Calculated properties

formula  space group  case  functional  result
Fe1 O6 Sr1 Te1  #163  -  r2SCAN+U  mean Bader charge (Sr) 1.72 e; mean Bader charge (Fe) 1.98 e; mean Bader charge (Te) 3.42 e; mean Bader charge (O) -1.19 e
Nb3Rh4In  Pmma  -  r2SCAN  width of hyperbolic range 0.00 eV; mean interband ε2 from 800 to 2500 nm 61
FeV16O41  Pmm2  -  r2SCAN+U+rVV10  energy above hull 65 meV/atom; density 3.61 g/cm³
Rb2 Sb4 Zn5  #63  -  r2SCAN+rVV10  plasma frequency 0.57 eV; rms Fermi velocity 3.76 ×10⁵ m/s; resistivity times mean free path 691 ×10⁻¹⁶ Ω m²; lowest plasma frequency 0.46 eV; highest plasma frequency 0.66 eV; resistivity times mean free path along best axis 465 ×10⁻¹⁶ Ω m²
Al3 Ge2 Hf3 Ni1  #189  -  r2SCAN  field gradient Vzz (Hf) 5.92 ×10²¹ V/m²; field gradient's asymmetry (Hf) 0.79; quadrupole coupling size (Hf) 482 MHz; highest NQR line (Hf) 96.5 MHz; field gradient Vzz (Ni) -3.76 ×10²¹ V/m²; field gradient's asymmetry (Ni) 0.00
Ba3AlSe4Cl  Pnma  -  r2SCAN+rVV10  elastic constant (C11) 59.9 GPa; elastic constant (C12) 26.9 GPa; elastic constant (C13) 24.9 GPa; elastic constant (C22) 76.7 GPa; elastic constant (C23) 29.1 GPa; elastic constant (C33) 59.6 GPa
TlHg2PdF8  P-1  -  HSE06  theoretical least direct gap 2.40 eV
Ag5 Al1 Cl8  #119  -  r2SCAN+rVV10  mean Bader charge (Ag) 0.55 e; mean Bader charge (Al) 2.46 e; mean Bader charge (Cl) -0.65 e
Br8 K4 Tl3  #12  -  r2SCAN+rVV10  states at Fermi level with spin-orbit coupling 0.50 per eV per atom
Cr1 Fe3 Hf2  #166  -  r2SCAN  resistivity times mean free path along worst axis 34.3 ×10⁻¹⁶ Ω m²
Ca1 Cu2  #74  -  r2SCAN  field gradient Vzz (Ca) 0.39 ×10²¹ V/m²; field gradient's asymmetry (Ca) 0.39; quadrupole coupling size (Ca) 0.386 MHz; highest NQR line (Ca) 0.081 MHz; field gradient Vzz (Cu) 2.51 ×10²¹ V/m²; field gradient's asymmetry (Cu) 0.43
BaCuPaS4  P21/m  -  r2SCAN shifted to the HSE06 gap  refractive index at 589 nm (along b) 2.98; refractive index at 589 nm (at 42° from c) 3.15; refractive index at 589 nm (at 23° from a) 3.53
LiLa2Fe2Po2O12  P3  -  r2SCAN+U  net spin moment (with spin-orbit coupling) 8.99 μB per formula unit
HSO3F  P212121  -  HSE06  theoretical band gap 8.40 eV
La4 Mg2 O12 Ru1 Sr2  #139  -  r2SCAN  volume 13.6 Å³/atom
Co1 Fe1 La1 Si2  #119  -  r2SCAN  mean Bader charge (La) 1.51 e; mean Bader charge (Fe) -0.30 e; mean Bader charge (Co) -0.49 e; mean Bader charge (Si) -0.36 e
SrSnSe2  Cm  -  r2SCAN+rVV10  electron mass (along b) 0.11 m_e; electron mass (along a) 0.21 m_e; electron mass (along c) 0.97 m_e
O12 Pu1 Rb2 Ta3  #166  -  r2SCAN+U  net moment 0.00 μB/atom
La2 Se5 Sn1  #55  -  r2SCAN+rVV10  mean Bader charge (La) 1.84 e; mean Bader charge (Sn) 1.32 e; mean Bader charge (Se) -1.00 e
Nb3 O6 Sn1  #193  tin-119 Mössbauer spectra  r2SCAN  isomer shift against CaSnO3 or SnO2 (Sn) 4.33 mm/s; quadrupole splitting (Sn) 0.78 mm/s; field gradient Vzz (Sn) -9.43 ×10²¹ V/m²; field gradient's asymmetry (Sn) 0.00
Ge2 Sn1 Y1  #123  -  r2SCAN  reflectance (450 nm) 70 %; reflectance (550 nm) 71 %; reflectance (633 nm) 74 %; reflectance (650 nm) 74 %
Al1 Si1 Zr4  #97  -  r2SCAN  mean Bader charge (Zr) 0.76 e; mean Bader charge (Al) -0.87 e; mean Bader charge (Si) -2.18 e
Li2 Se6 U1 V2  #12  -  r2SCAN  energy of formation -1.29 eV/atom
Co1 Mn3 Ta4  #47  -  r2SCAN  net moment 0.22 μB/atom